DFT results

Q: What does DD-RSH-CAM give for an Al$_{\mathrm{Zr}}$ center in HfZrO$_{4}$ (space group P$\bar{1}$) (ordered alloy) (remark: this method missed its lab check)?
A: The transition level above valence band (+1/-1) is 2.02 eV and the transition level below conduction band (+1/-1) is 4.49 eV.

Task: estimate the transition-state theory on ωB97M-V//r²SCAN+rVV10 result for the reaction O-H* + TiBr4 → O-TiBr3* + HBr on OH-terminated amorphous SiO$_{2}$ (4.1 OH nm⁻²) (surface cell area 1.45 nm², p = 10 Pa) (remark: r2SCAN+rVV10 missed its lab check on sticking probabilities; a higher saddle may lie on the way; a lower path may exist; one patch of a glass that a learned potential made; the slab has a lower form).
Answer: log10 of the reverse rate constant in s⁻¹ (250 °C) 9.3 and log10 of the reaction probability per collision (250 °C) -3.3

Task: estimate the r²SCAN ΔSCF result for a Mg$_{\mathrm{Zn}}$ center in zincite (ZnO) (charge 0, atom: O with 1 Mg at 1.95 Å and 3 Zn at 1.97 to 1.98 Å, 2.0 Å from the defect) (remark: such values missed their lab check).
Answer: core-level O 1s binding-energy shift (relative to the perfect crystal) -0.07 eV, initial-state part of the O 1s shift (relative to the perfect crystal) -0.26 eV and final-state (screening) part of the O 1s shift (relative to the perfect crystal) 0.19 eV

Task: estimate the ωB97M-V//ωB97X-D3(BJ) result for dissociative ionization of gaseous Ir(CO)(NH$_{3}$) by electron impact to give Ir(NH$_{3}$) + CO⁺ + 2 e⁻ (remark: not checked against measurements).
Answer: thermochemical threshold energy at 0 K 17.47 eV

Task: estimate the ωB97M-V//ωB97X-D3(BJ) result for the gas-phase oxidative addition RhCp + SiH2Cl2 → Rh(SiH2Cl)CpCl (remark: this method missed its lab check on transition metals' reaction enthalpies).
Answer: reaction enthalpy at 298 K -145.8 kJ/mol, Gibbs energy of reaction at 100 °C and 1 bar -84.6 kJ/mol, Gibbs energy of reaction at 200 °C and 1 bar -67.1 kJ/mol, Gibbs energy of reaction at 300 °C and 1 bar -49.6 kJ/mol and Gibbs energy of reaction at 400 °C and 1 bar -32.1 kJ/mol

Task: estimate the rev-vdW-DF2 result for CH$_{3}$C(O)$_{2}$CHC(CH$_{2}$)O(a) → CH$_{3}$C(O)$_{2}$CC(CH$_{2}$)O(a) + H(a) on the Mo(111) facet.
Answer: C-H distance in the transition state (breaking bond) 1.78 Å, magnitude of the transition state's imaginary frequency (rigid slab) 761 cm-1, net Bader charge on the adsorbate in the transition state -2.54 e and zero-point correction to the forward barrier -0.18 eV

Task: estimate the DD-PBE0 result for an intact N$_{2}$ molecule in the interstitial space of amorphous In–Ga–Zn oxide (In/Ga/Zn = 1/2/1) (relative to gas-phase N$_{2}$ with the Fermi level at the bottom of the conduction band, in the configuration beside a void that for defect charge 0 is molecular N$_{2}$, one nitrogen atom bonded to no metal and the other to indium at 2.50 Å) (remark: a learned potential made the glass; not checked against measurements; without dispersion; one site in one model).
Answer: formation energy (charge 0) 0.74 eV

Q: What does scalar-relativistic ωB97M-V give for an isolated neutral Tc–Sb atom pair (lowest-energy state found, classical scattering from the repulsive branch, as a function of c.m. collision energy) (remark: not checked against measurements)?
A: The momentum-transfer cross section (at 100 eV) is 5.41 Å², the momentum-transfer cross section (at 300 eV) is 3.44 Å², the momentum-transfer cross section (at 1000 eV) is 1.90 Å² and the momentum-transfer cross section (at 3000 eV) is 1.04 Å².